DFT results

formula & system & theory & energy of mixing from Pb2SSe and Pb2STe as such sheets [meV/atom] \\
\hline
Pb8S4Te3Se & sheet & SevenNet-l3i5 (machine-learned potential) & -1.161 \\